First-principles data

Q: What does PBEsol give for the (100) surface of SrCu3Ge2 (C2/m) (14.2 Å film)?
A: The work function is 3.7 eV.

Task: estimate the HSE06 result for P substituting for S (site 1 of 3) in La3MnGaS7 (P63) (1 in 14) (remark: not the ground state).
Answer: calculated widest gap near the Fermi level 2.005 eV, calculated gap between filled and empty levels 0.000 eV, net spin moment of the cell 9 μB and largest spin moment on one atom 4.327 μB